First-principles data

We ran r2SCAN on Mg3Zn5O8 [Pm] and found that its formation energy per atom is -2.1 eV atom⁻¹.